Computed values

monoclinic Nb4LiNa3O12 in C2, +1.5% biaxial strain in (001), no Poisson relaxation by GGA-PBEsol -> mean electron effective mass 4.41 electron masses